Calculated properties

rigid-ion Morse (force field) predicts that Mg2SiO4 in Fd-3m (+2% uniaxial strain along [001]) has a strain energy of 2.565 meV atom⁻¹ and an applied uniaxial stress (σ > 0 for tension) of 4.160 GPa.
DFT-r2SCAN gives monoclinic Al2AsIn4N4P in Cm (+3% [010] uniaxial strain, lateral dimensions fixed) a strain energy of 8.472 meV atom⁻¹ and an applied uniaxial stress (σ > 0 for tension) of 5.338 GPa.
optB88-vdW gives In3GaTeSe3 in P3m1 (+1.5% shear strain between [11-20] and [1-100]) a strain energy of 0.443 meV atom⁻¹ and a stress in shear of 0.306 GPa.
DFT-PBEsol predicts that a free-standing 2D crystal of HfS2Se2Sn (+1.5% in-plane biaxial strain) has a strain energy of 4.407 meV atom⁻¹ and an average in-plane stress σ_2D (+ tensile, − compressive) of 1.206 N/m.
SevenNet-l3i5 (machine-learned potential) gives orthorhombic C4TiVZr2 in Pmmm (uniaxial [100] strain of +1%) a strain energy of 1.353 meV atom⁻¹ and an applied uniaxial stress (σ > 0 for tension) of 3.752 GPa.
PET-OMat-S (machine-learned potential) gives tetragonal BaMn2O5Y in P4/mmm (uniaxial [001] strain of -2.4%) (remark: not the ground state) a strain energy of 3.320 meV atom⁻¹ and an applied uniaxial stress (σ > 0 for tension) of -3.298 GPa.
r2SCAN+rVV10 gives zinc-blende HgSe in F-43m (+2.4% biaxial strain in the (111) plane, other dimensions held) a strain energy of 11.54 meV atom⁻¹ and a mean biaxial stress (tension positive) of 2.574 GPa.
DFT-PBEsol gives orthorhombic ordered Hf0.5Zr0.5Sn0.5Si0.5O4 in Pmmm (under +4.5% shear between [010] and [100]) a strain energy of 9.879 meV atom⁻¹ and a stress in shear of 6.160 GPa.
rigid-ion Morse (force field) predicts that tetragonal Ba2O9SrTi3 in P4mm (under biaxial strain of +1.2% in the (001) plane) (remark: doubtful) has a strain energy of 2.424 meV atom⁻¹ and a mean biaxial stress (tension positive) of 2.539 GPa.
DFT-PBEsol gives a free-standing 2D crystal of germanium monosulfide (GeS) (+2.4% in-plane uniaxial strain perpendicular to the shortest lattice vector) a strain energy of 0.629 meV atom⁻¹ and an in-plane uniaxial stress (+ tensile, − compressive) of 0.225 N/m.
CHGNet 0.3.0+D3(BJ) (machine-learned potential) predicts that trigonal ordered In0.5Ga0.5P in P3m1 (under +1.5% shear between [11-20] and [1-100]) has a strain energy of 0.101 meV atom⁻¹ and a stress in shear of 0.121 GPa.
DFT-r2SCAN gives cubic perovskite strontium titanate (+2% [001] uniaxial strain, lateral dimensions fixed) a strain energy of 4.558 meV atom⁻¹ and an applied uniaxial stress (σ > 0 for tension) of 6.335 GPa.
SevenNet-0 (machine-learned potential) gives Pt6Ge2Si in P-62m (-1% uniaxial strain along [1-100]) a strain energy of -13.26 meV atom⁻¹ and an applied uniaxial stress (σ > 0 for tension) of 2.964 GPa.
DFT-PBE predicts that PbS2 in I4/mcm (+0.5% biaxial strain in the (100) plane) has a strain energy of 0.204 meV atom⁻¹ and a mean biaxial stress (tension positive) of 0.266 GPa.
PET-OMat-S (machine-learned potential) predicts that Ce2TeS in P4/mmm (+0.5% biaxial strain in the (100) plane) has a strain energy of 0.421 meV atom⁻¹ and a mean biaxial stress (tension positive) of 0.461 GPa.
EAM (force field) predicts that L12 AlPt3 (+3% [110] uniaxial strain, lateral dimensions fixed) has a strain energy of 12.36 meV atom⁻¹ and an applied uniaxial stress (σ > 0 for tension) of 8.080 GPa.